{"compound": "InGaZnO4 in the amorphous phase", "system": "O atom (bonded to 2 In and 1 Ga; to 2 In and 2 Ga without the defect; 3.28 Å from the defect) at an O vacancy holding one H (charge +1; as H on metal; the missing O was bonded to 1 Ga and 3 Zn; nearest metals Zn at 1.8 Å, Zn at 1.9 Å, Zn at 2.6 Å, Ga at 3.0 Å and In at 3.4 Å)", "method": "LAK on r2SCAN geometries", "remark": "such values missed their lab check; a learned potential made the glass", "¹⁷O quadrupolar coupling constant C_Q [MHz]": 4.06}
{"compound": "amorphous InGaZnO_x (In/Ga/Zn molar ratio 4/1/1)", "system": "O atom (bonded to 2 In and 1 Zn; 3.07 Å from the defect) at an O vacancy holding one H (charge -1; as H on metal; the missing O was bonded to 4 In; nearest metals Ga at 1.7 Å, In at 1.7 Å, In at 1.8 Å, In at 3.2 Å and Zn at 3.6 Å)", "method": "LAK on r2SCAN geometries", "remark": "such values missed their lab check; a learned potential made the glass; it may ionize in a larger cell; metals trap two of the electrons, and in HSE06 such forms are almost never as stable as charge +1", "¹⁷O quadrupolar coupling constant C_Q [MHz]": 4.45}